With PET-OMat-S (machine-learned potential), we obtain for ordered Mg0.2Hg0.4Zn0.4Se (space group R3m) a Hill shear modulus of 17.41 GPa, an aggregate Young's modulus Y (VRH) of 46.46 GPa, a C11 of 69.75 GPa, a C12 of 35.35 GPa, a C13 of 32.07 GPa and a C33 of 82.53 GPa.
With PBEsol, we obtain for Pd2Pt2Ba2As3 (space group I-4m2) (on the lattice of Ba2Pt2Pd2P3) a Hill shear modulus of 43.31 GPa, an aggregate Young's modulus Y (VRH) of 118.6 GPa, a C11 of 200.6 GPa, a C12 of 116.4 GPa, a C13 of 125.6 GPa and a C33 of 233.2 GPa.
With PET-OMat-S (machine-learned potential), we obtain for ordered Zn0.6Hg0.4S0.8Te0.2 (space group Imm2) a Hill shear modulus of 21.46 GPa, an aggregate Young's modulus Y (VRH) of 56.93 GPa, a Poisson's ratio (Hill) of 0.326, a longitudinal wave speed cL in a polycrystal of 3.789 km/s, a transverse elastic wave velocity in the polycrystal of 1.924 km/s and an elastic-constant Debye temperature TD of 221.2 K.
With PET-OMAD-S (machine-learned potential), we obtain for Ru2SrS6 (space group P-31m) a Hill shear modulus of 55.18 GPa, an aggregate Young's modulus Y (VRH) of 138.3 GPa, a C11 of 227.2 GPa, a C12 of 162.5 GPa, a C13 of -5.06 GPa and a C33 of 159.4 GPa.
Calculations on ScZr4TiSi4 (space group P4/m) with PET-OMat-S (machine-learned potential) yield a Hill shear modulus of 76.90 GPa, an aggregate Young's modulus Y (VRH) of 190.8 GPa, a C11 of 220.6 GPa, a C12 of 58.22 GPa, a C13 of 91.58 GPa and a C33 of 179.1 GPa.
With PET-OMat-S (machine-learned potential), we obtain for MgRu2Nb (space group Fm-3m) a Hill shear modulus of 68.35 GPa, an aggregate Young's modulus Y (VRH) of 182.5 GPa, a C11 of 267.2 GPa, a C12 of 142.8 GPa, a C44 of 72.78 GPa and a Poisson's ratio (Hill) of 0.335.
Calculations on wurtzite mercury sulfide (space group P6_3mc) with Stillinger-Weber (force field) yield a Hill shear modulus of 24.23 GPa, an aggregate Young's modulus Y (VRH) of 65.04 GPa, a C11 of 102.8 GPa, a C12 of 54.02 GPa, a C13 of 49.01 GPa and a C33 of 107.7 GPa.
Calculations on Ag2CuAlSe4 (space group I-4) with PET-MAD-S 1.6 (machine-learned potential) yield a Hill shear modulus of 7.80 GPa, an aggregate Young's modulus Y (VRH) of 22.37 GPa, a C11 of 62.65 GPa, a C12 of 56.34 GPa, a C13 of 52.02 GPa and a C33 of 65.42 GPa.
Calculations on ZnGaRu4Sc2 (space group P4/mmm) with PET-MAD-S 1.6 (machine-learned potential) yield a Hill shear modulus of 55.60 GPa, an aggregate Young's modulus Y (VRH) of 150.5 GPa, a C11 of 254.1 GPa, a C12 of 113.3 GPa, a C13 of 144.3 GPa and a C33 of 225.9 GPa.
Calculations on Pt3Cu3Co2 (space group Pm) with PET-OMat-S (machine-learned potential) yield a Hill shear modulus of 63.18 GPa, an aggregate Young's modulus Y (VRH) of 170.2 GPa, a Poisson's ratio (Hill) of 0.347, a longitudinal wave speed cL in a polycrystal of 4.375 km/s, a transverse elastic wave velocity in the polycrystal of 2.120 km/s and an elastic-constant Debye temperature TD of 300.1 K.
With SevenNet-0 (machine-learned potential), we obtain for Zr3C (space group P6322) a Hill shear modulus of 36.38 GPa, an aggregate Young's modulus Y (VRH) of 98.18 GPa, a C11 of 147.2 GPa, a C12 of 79.16 GPa, a C13 of 92.47 GPa and a C33 of 157.4 GPa.
With MACE-MPA-0 (machine-learned potential), we obtain for NiOsF6 (space group R-3) a Hill shear modulus of 31.66 GPa, an aggregate Young's modulus Y (VRH) of 71.67 GPa, a Poisson's ratio (Hill) of 0.132, a longitudinal wave speed cL in a polycrystal of 3.591 km/s, a transverse elastic wave velocity in the polycrystal of 2.338 km/s and an elastic-constant Debye temperature TD of 324.5 K.
Calculations on AlFe4Co8Si3 (space group Pm-3m) with SevenNet-0 (machine-learned potential) yield a Hill shear modulus of 47.01 GPa, an aggregate Young's modulus Y (VRH) of 131.5 GPa, a C11 of 239.6 GPa, a C12 of 205.2 GPa, a C44 of 89.53 GPa and a Poisson's ratio (Hill) of 0.399.
With PET-OMat-S (machine-learned potential), we obtain for iron(II) sulfide (space group P-6m2) (remark: not the ground state) a Hill shear modulus of 51.65 GPa, an aggregate Young's modulus Y (VRH) of 134.6 GPa, a C11 of 174.2 GPa, a C12 of 87.24 GPa, a C13 of 64.47 GPa and a C33 of 250.2 GPa.
With MACE-MPA-0 (machine-learned potential), we obtain for Al4Co3Pt (space group P4/mmm) a Hill shear modulus of 81.22 GPa, an aggregate Young's modulus Y (VRH) of 213.6 GPa, a C11 of 279.3 GPa, a C12 of 137.1 GPa, a C13 of 167.7 GPa and a C33 of 232.0 GPa.
Calculations on Hf5Mn3 (space group P4/mmm) with PET-OMat-S (machine-learned potential) yield a Hill shear modulus of 34.36 GPa, an aggregate Young's modulus Y (VRH) of 93.90 GPa, a C11 of 227.1 GPa, a C12 of 71.67 GPa, a C13 of 75.30 GPa and a C33 of 166.1 GPa.
Calculations on fluorite-type magnesium hydride with PET-OMAD-S (machine-learned potential) yield a Hill shear modulus of 18.02 GPa, an aggregate Young's modulus Y (VRH) of 49.18 GPa, a C11 of 143.2 GPa, a C12 of 18.95 GPa, a C44 of 5.14 GPa and a Poisson's ratio (Hill) of 0.364.
Calculations on Co5Pb (space group Cmmm) with MACE-MPA-0 (machine-learned potential) yield a Hill shear modulus of 57.17 GPa, an aggregate Young's modulus Y (VRH) of 153.0 GPa, a Poisson's ratio (Hill) of 0.338, a longitudinal wave speed cL in a polycrystal of 4.695 km/s, a transverse elastic wave velocity in the polycrystal of 2.324 km/s and an elastic-constant Debye temperature TD of 329.3 K.
Calculations on Ir3Si4 (space group R-3m) with MACE-MPA-0 (machine-learned potential) yield a Hill shear modulus of 56.90 GPa, an aggregate Young's modulus Y (VRH) of 155.9 GPa, a C11 of 232.3 GPa, a C12 of 181.7 GPa, a C13 of 147.1 GPa and a C33 of 414.5 GPa.
Calculations on CuPS3 (space group P-1) with PET-MAD-S 1.6 (machine-learned potential) yield a Hill shear modulus of 11.17 GPa, an aggregate Young's modulus Y (VRH) of 28.91 GPa, a frequency of the highest optical mode at Γ in the computed cell of 607.5 cm-1, a total energy minus that of the C2/m configuration in which 57% of pairs are unlike of 100.7 meV/atom, a Poisson's ratio (Hill) of 0.294 and a longitudinal wave speed cL in a polycrystal of 3.680 km/s.
With SevenNet-0 (machine-learned potential), we obtain for Be3Zn3Se4Te2 (space group P3m1) a Hill shear modulus of 22.33 GPa, an aggregate Young's modulus Y (VRH) of 59.80 GPa, a C11 of 95.11 GPa, a C12 of 48.45 GPa, a C13 of 41.00 GPa and a C33 of 107.0 GPa.
Calculations on PtPd2CoTe6 (space group R-3) with MACE-MPA-0 (machine-learned potential) yield a Hill shear modulus of 21.07 GPa, an aggregate Young's modulus Y (VRH) of 57.24 GPa, a C11 of 112.3 GPa, a C12 of 63.88 GPa, a C13 of 46.38 GPa and a C33 of 82.29 GPa.
With SevenNet-l3i5 (machine-learned potential), we obtain for Sn3RhCa4 (space group Pmm2) a Hill shear modulus of 14.71 GPa, an aggregate Young's modulus Y (VRH) of 38.96 GPa, a Poisson's ratio (Hill) of 0.324, a longitudinal wave speed cL in a polycrystal of 3.570 km/s, a transverse elastic wave velocity in the polycrystal of 1.821 km/s and an elastic-constant Debye temperature TD of 197.8 K.
Calculations on AlY3Mg2 (space group P-3m1) with PET-OMat-S (machine-learned potential) yield a Hill shear modulus of 30.31 GPa, an aggregate Young's modulus Y (VRH) of 74.71 GPa, a C11 of 99.40 GPa, a C12 of 25.44 GPa, a C13 of 14.75 GPa and a C33 of 110.1 GPa.
With MACE-MPA-0 (machine-learned potential), we obtain for NbWPt6 (space group P4/mmm) a Hill shear modulus of 84.13 GPa, an aggregate Young's modulus Y (VRH) of 227.5 GPa, a C11 of 354.4 GPa, a C12 of 203.5 GPa, a C13 of 211.6 GPa and a C33 of 347.2 GPa.
Calculations on Ta4VW5 (space group P4/mmm) with PET-OMat-S (machine-learned potential) yield a Hill shear modulus of 62.99 GPa, an aggregate Young's modulus Y (VRH) of 173.6 GPa, a C11 of 339.7 GPa, a C12 of 187.4 GPa, a C13 of 186.1 GPa and a C33 of 339.9 GPa.
With r2SCAN, we obtain for ordered Cs1.5K0.5PdH2 (space group Amm2) a Hill shear modulus of 5.28 GPa, an aggregate Young's modulus Y (VRH) of 14.15 GPa, a Poisson's ratio (Hill) of 0.341, a longitudinal wave speed cL in a polycrystal of 2.270 km/s and a transverse elastic wave velocity in the polycrystal of 1.115 km/s.
Calculations on Mo2Ba3O9 (space group R-3m) with r2SCAN yield a Hill shear modulus of 57.54 GPa, an aggregate Young's modulus Y (VRH) of 145.8 GPa, a C11 of 210.7 GPa, a C12 of 69.53 GPa and a C13 of 56.21 GPa.
With PET-OMat-S (machine-learned potential), we obtain for CuPtZr3Hf3 (space group R3) a Hill shear modulus of 34.34 GPa, an aggregate Young's modulus Y (VRH) of 93.64 GPa, a C11 of 157.8 GPa, a C12 of 82.78 GPa, a C13 of 101.4 GPa and a C33 of 142.6 GPa.
With PBEsol, we obtain for PtKH3 (space group P6_3/mmc) (on the lattice of KPdH3) a Hill shear modulus of 16.61 GPa, an aggregate Young's modulus Y (VRH) of 43.02 GPa, a C11 of 37.67 GPa, a C12 of 15.04 GPa, a C13 of 8.19 GPa and a C33 of 265.0 GPa.
Calculations on CdSiCl6 (space group R-3) with SevenNet-0+D3(BJ) (machine-learned potential) yield a Hill shear modulus of 13.21 GPa, an aggregate Young's modulus Y (VRH) of 34.44 GPa, a C11 of 45.98 GPa, a C12 of 19.88 GPa, a C13 of 17.44 GPa and a C33 of 62.75 GPa.
Calculations on AgCo4 (space group R-3m) with MACE-MPA-0 (machine-learned potential) yield a Hill shear modulus of 69.75 GPa, an aggregate Young's modulus Y (VRH) of 182.4 GPa, a C11 of 292.2 GPa, a C12 of 122.0 GPa, a C13 of 75.92 GPa and a C33 of 290.2 GPa.